Computed values

RPBE ΔSCF on r2SCAN+rVV10 geometries run on adsorbate-free Co (0001) facet, surface Co atom (bonded to 9 Co, and to 2 C of the adsorbate; 0.2 Å above the adsorbate-free surface's top heavy atom) beside reacted EtI (split into C2H5 (on Co) and I (on Co)), adsorbed at a surface density of 1.19 × 10¹⁴ per cm² (remark: its lab check passed, but had no case like this; other products may be lower; about the mean of a spin-split line) finished: XPS chemical shift of Co 2p3/2 from the substrate component = -0.12 eV